Q: What does PBEsol give for the (10-11) face of Co6NbTa6 (R-3m) (8.4 Å film)?
A: The surface energy γ is 3.30 J m⁻².

Q: What does r²SCAN+D3(BJ) give for the (110) face of AlAgAu2 (P4/mmm) (6.6 Å film)?
A: The surface energy γ is 1.28 J m⁻².